Compound  Symmetry  Case  Method  Remark  Result
Cs3H2F (001) surface  Immm  6.5-Å-thick slab  DFT (LDA)  -  electron affinity χ 1.3 eV
ordered PtS0.75Se1.25  Pm  -  r2SCAN+D3(BJ)  -  volume 20 Å³/atom
Ge2SSe  P3m1  Sb substituting for S (site 1 of 3), 1 in 12  DFT-PBEsol  -  a 3.836 Å; c-axis length 19.59 Å; mean dopant-site bond length (CN = 6) 2.794 Å; relative change in volume per atom 0.950 %
Ti12HfIn3  Imm2  -  DFT-r2SCAN  -  volume 18 Å³/atom
intermetallic CoNi3 (10-10) surface  R-3m  4.2-Å-thick slab  PBEsol+DMFT  -  largest paramagnetic-state d-shell local moment at long times 1.595 Bohr magnetons; largest instantaneous d-shell moment m_inst 1.868 Bohr magnetons; effective mass enhancement 3.634
intermetallic La2IrAg (11-20) surface  R-3m  4.2-Å-thick slab  SevenNet-0 (machine-learned potential)  -  γ_surf 0.7 J/m^2
NbMo3S4Se4  P-6m2  -  GFN1-xTB (tight binding)  doubtful: it relaxed to a cell whose proportions differ from the given one's by over 8%  DOS within ~0.4 eV of EF 0.387 states/eV per atom; Hill-averaged shear modulus GH 20.19 GPa; VRH Young's modulus 53.42 GPa; C11 126.6 GPa; C12 36.98 GPa; C13 13.31 GPa
intermetallic Pd4Au4Ag  -  (100)-oriented slab, thickness t ≈ 8 Å (ordered-cell indices), Cu substitution at the outermost Au sites  DFT-HSE06  -  DOS within ~0.2 eV of EF 0.443 states/eV per atom
lead magnesium selenide (Pb4MgSe5)  I4  -  DFT-r2SCAN  -  harmonic mean of the directional hole effective masses 0.256 m_0
NbZrCN  Pmm2  oxygen atom occupying a nitrogen lattice site (next to 4 Nb and 2 Zr), 1 of 8 replaced  r2SCAN+rVV10  -  substitution energy E_sub -1.7 eV
intermetallic Y3Cu9Al2  C2/m  -  HSEsol  -  DOS within ~0.4 eV of EF 0.422 states/eV per atom
Pd4Ni4Pt  I4/mmm  -  DFT-PBEsol  -  magnetic moment per atom 0.5 Bohr magnetons per atom